With PBEsol, we obtain for NbTa2C3 (space group I4/mmm) (remark: doubtful: it includes the strain energy of another functional's geometry) a formation energy of -0.67 eV per atom.